Calculated properties

gaseous Mn(allyl), name: (allyl)manganese by G0W0@ωB97X-D3(BJ)//ωB97X-D3(BJ) (remark: not checked against measurements) -> ionization energy of occupied level 13, counted from the highest, degenerate levels grouped 13.6 eV, ionization energy of occupied level 14, counted from the highest, degenerate levels grouped 14.7 eV, ionization energy of occupied level 15, counted from the highest, degenerate levels grouped 14.8 eV, ionization energy of occupied level 16, counted from the highest, degenerate levels grouped 16.2 eV, ionization energy of occupied level 17, counted from the highest, degenerate levels grouped 16.4 eV, ionization energy of occupied level 18, counted from the highest, degenerate levels grouped 18.6 eV
gaseous TiCl(OEt), name: chloro(ethoxo)titanium by G0W0@ωB97X-D3(BJ)//ωB97X-D3(BJ) (remark: not checked against measurements) -> ionization energy of occupied level 13, counted from the highest, degenerate levels grouped 23.6 eV, ionization energy of occupied level 14, counted from the highest, degenerate levels grouped 24.1 eV, ionization energy of occupied level 15, counted from the highest, degenerate levels grouped 30.4 eV
gaseous Mo(EtCp)(CO)(NO), name: carbonyl(ethylcyclopentadienyl)(nitrosyl)molybdenum by G0W0@ωB97X-D3(BJ)//ωB97X-D3(BJ) (remark: not checked against measurements) -> ionization energy of occupied level 13, counted from the highest, degenerate levels grouped 15.8 eV, ionization energy of occupied level 14, counted from the highest, degenerate levels grouped 17.2 eV, ionization energy of occupied level 15, counted from the highest, degenerate levels grouped 18.0 eV, ionization energy of occupied level 16, counted from the highest, degenerate levels grouped 18.1 eV, ionization energy of occupied level 17, counted from the highest, degenerate levels grouped 18.5 eV, ionization energy of occupied level 18, counted from the highest, degenerate levels grouped 20.6 eV
gaseous CoI2, name: cobalt diiodide by G0W0@ωB97X-D3(BJ)//ωB97X-D3(BJ) (remark: not checked against measurements) -> ionization energy of occupied level 13, counted from the highest, degenerate levels grouped 21.1 eV, ionization energy of occupied level 14, counted from the highest, degenerate levels grouped 21.2 eV, ionization energy of occupied level 15, counted from the highest, degenerate levels grouped 21.4 eV
gaseous NiH(acac), name: (acetylacetonato)hydridonickel by G0W0@ωB97X-D3(BJ)//ωB97X-D3(BJ) (remark: not checked against measurements) -> ionization energy of occupied level 13, counted from the highest, degenerate levels grouped 12.1 eV, ionization energy of occupied level 14, counted from the highest, degenerate levels grouped 12.7 eV, ionization energy of occupied level 15, counted from the highest, degenerate levels grouped 12.8 eV, ionization energy of occupied level 16, counted from the highest, degenerate levels grouped 12.9 eV, ionization energy of occupied level 17, counted from the highest, degenerate levels grouped 13.2 eV, ionization energy of occupied level 18, counted from the highest, degenerate levels grouped 13.2 eV
gaseous CFClI, name: chlorofluoroiodomethyl radical by G0W0@ωB97X-D3(BJ)//ωB97X-D3(BJ) (remark: not checked against measurements) -> ionization energy of occupied level 13, counted from the highest, degenerate levels grouped 23.0 eV, ionization energy of occupied level 14, counted from the highest, degenerate levels grouped 23.3 eV, ionization energy of occupied level 15, counted from the highest, degenerate levels grouped 27.4 eV, ionization energy of occupied level 16, counted from the highest, degenerate levels grouped 39.0 eV
gaseous TiCl3(NC4H8), name: trichloro(pyrrolidino)titanium by G0W0@ωB97X-D3(BJ)//ωB97X-D3(BJ) (remark: not checked against measurements) -> ionization energy of occupied level 13, counted from the highest, degenerate levels grouped 15.5 eV, ionization energy of occupied level 14, counted from the highest, degenerate levels grouped 17.0 eV, ionization energy of occupied level 15, counted from the highest, degenerate levels grouped 17.3 eV, ionization energy of occupied level 16, counted from the highest, degenerate levels grouped 19.7 eV, ionization energy of occupied level 17, counted from the highest, degenerate levels grouped 20.1 eV, ionization energy of occupied level 18, counted from the highest, degenerate levels grouped 24.1 eV
gaseous Mo(NtBu)(NMe2), name: (tert-butylimido)(dimethylamido)molybdenum by G0W0@ωB97X-D3(BJ)//ωB97X-D3(BJ) (remark: not checked against measurements) -> ionization energy of occupied level 13, counted from the highest, degenerate levels grouped 12.4 eV, ionization energy of occupied level 14, counted from the highest, degenerate levels grouped 12.9 eV, ionization energy of occupied level 15, counted from the highest, degenerate levels grouped 13.2 eV, ionization energy of occupied level 16, counted from the highest, degenerate levels grouped 13.8 eV, ionization energy of occupied level 17, counted from the highest, degenerate levels grouped 14.9 eV, ionization energy of occupied level 18, counted from the highest, degenerate levels grouped 15.0 eV
gaseous WF3Cl3, name: trichlorotrifluorotungsten by G0W0@ωB97X-D3(BJ)//ωB97X-D3(BJ) (remark: not checked against measurements) -> ionization energy of occupied level 13, counted from the highest, degenerate levels grouped 17.3 eV, ionization energy of occupied level 14, counted from the highest, degenerate levels grouped 17.7 eV, ionization energy of occupied level 15, counted from the highest, degenerate levels grouped 18.7 eV, ionization energy of occupied level 16, counted from the highest, degenerate levels grouped 25.7 eV, ionization energy of occupied level 17, counted from the highest, degenerate levels grouped 26.2 eV, ionization energy of occupied level 18, counted from the highest, degenerate levels grouped 36.8 eV
gaseous Sb(CF3), name: (trifluoromethyl)antimony by G0W0@ωB97X-D3(BJ)//ωB97X-D3(BJ) (remark: not checked against measurements) -> ionization energy of occupied level 13, counted from the highest, degenerate levels grouped 37.8 eV, ionization energy of occupied level 14, counted from the highest, degenerate levels grouped 40.4 eV
gaseous BCl2(hmds), name: (bis(trimethylsilyl)amino)dichloroborane by G0W0@ωB97X-D3(BJ)//ωB97X-D3(BJ) -> ionization energy of occupied level 13, counted from the highest, degenerate levels grouped 14.9 eV, ionization energy of occupied level 14, counted from the highest, degenerate levels grouped 15.3 eV, ionization energy of occupied level 15, counted from the highest, degenerate levels grouped 15.6 eV, ionization energy of occupied level 16, counted from the highest, degenerate levels grouped 16.8 eV, ionization energy of occupied level 17, counted from the highest, degenerate levels grouped 17.3 eV
gaseous IrF(CO)3, name: tricarbonylfluoroiridium by G0W0@ωB97X-D3(BJ)//ωB97X-D3(BJ) (remark: not checked against measurements) -> ionization energy of occupied level 13, counted from the highest, degenerate levels grouped 19.6 eV, ionization energy of occupied level 14, counted from the highest, degenerate levels grouped 20.2 eV, ionization energy of occupied level 15, counted from the highest, degenerate levels grouped 20.7 eV, ionization energy of occupied level 16, counted from the highest, degenerate levels grouped 33.6 eV, ionization energy of occupied level 17, counted from the highest, degenerate levels grouped 35.1 eV, ionization energy of occupied level 18, counted from the highest, degenerate levels grouped 36.4 eV
gaseous SiCl(OMe)2, name: chlorodimethoxosilicon by G0W0@ωB97X-D3(BJ)//ωB97X-D3(BJ) (remark: not checked against measurements) -> ionization energy of occupied level 13, counted from the highest, degenerate levels grouped 16.2 eV, ionization energy of occupied level 14, counted from the highest, degenerate levels grouped 16.8 eV, ionization energy of occupied level 15, counted from the highest, degenerate levels grouped 18.1 eV, ionization energy of occupied level 16, counted from the highest, degenerate levels grouped 22.7 eV, ionization energy of occupied level 17, counted from the highest, degenerate levels grouped 23.3 eV, ionization energy of occupied level 18, counted from the highest, degenerate levels grouped 25.1 eV
gaseous NiCl2(tmeda), name: dichloro(tetramethylethylenediamine)nickel by G0W0@ωB97X-D3(BJ)//ωB97X-D3(BJ) (remark: not checked against measurements) -> ionization energy of occupied level 13, counted from the highest, degenerate levels grouped 11.6 eV, ionization energy of occupied level 14, counted from the highest, degenerate levels grouped 11.9 eV, ionization energy of occupied level 15, counted from the highest, degenerate levels grouped 12.1 eV, ionization energy of occupied level 16, counted from the highest, degenerate levels grouped 12.3 eV, ionization energy of occupied level 17, counted from the highest, degenerate levels grouped 12.7 eV, ionization energy of occupied level 18, counted from the highest, degenerate levels grouped 12.9 eV
gaseous MoCl(NCMe)2, name: bis(acetonitrile)chloromolybdenum by G0W0@ωB97X-D3(BJ)//ωB97X-D3(BJ) (remark: not checked against measurements) -> ionization energy of occupied level 13, counted from the highest, degenerate levels grouped 14.3 eV, ionization energy of occupied level 14, counted from the highest, degenerate levels grouped 15.5 eV, ionization energy of occupied level 15, counted from the highest, degenerate levels grouped 15.7 eV, ionization energy of occupied level 16, counted from the highest, degenerate levels grouped 17.3 eV, ionization energy of occupied level 17, counted from the highest, degenerate levels grouped 24.1 eV, ionization energy of occupied level 18, counted from the highest, degenerate levels grouped 24.2 eV
gaseous AlH(OiPr), name: hydrido(isopropoxo)aluminium by G0W0@ωB97X-D3(BJ)//ωB97X-D3(BJ) (remark: not checked against measurements) -> ionization energy of occupied level 13, counted from the highest, degenerate levels grouped 16.9 eV, ionization energy of occupied level 14, counted from the highest, degenerate levels grouped 19.5 eV, ionization energy of occupied level 15, counted from the highest, degenerate levels grouped 22.5 eV, ionization energy of occupied level 16, counted from the highest, degenerate levels grouped 24.6 eV, ionization energy of occupied level 17, counted from the highest, degenerate levels grouped 30.4 eV